Simulation summary

| crystal | system | theory | remark | ΔE$_{seg}$ for the most stable segregation site, bulk Ir substitutional reference (negative = attractive) [eV] |
|---|---|---|---|---|
| W segregated at the Σ9 (114)[1$\bar{1}$0] symmetric tilt grain boundary in fcc Ir | area per solute atom of 1.25 nm² | RPBE | the same calculation in r2SCAN missed its lab check | -0.35 |